## ZnO (zinc monoxide) (P6₃mc), wurtzite phase, (10-10) biaxial tension, equal in-plane strains, zero stress normal to the plane
DFT (PBEsol) results
remark: not checked against measurements; in r2SCAN an instability sets in before the peak
ideal biaxial strength (first maximum of the true stress): 21.7 GPa
engineering strain at the ideal biaxial strength: 14.6 %

## TiAl (titanium monoaluminide) (P4/mmm), L1_0 structure, (001) plane stretched equally in both in-plane directions, free to relax along its normal
DFT (r2SCAN) results
remark: not checked against measurements; run without spin, though a magnetic state lies lower at the highest stress; in r2SCAN an instability sets in before the peak
ideal biaxial strength (first maximum of the true stress): 9.12 GPa
engineering strain at the ideal biaxial strength: 8 %
σ_ideal/M_biaxial: 0.047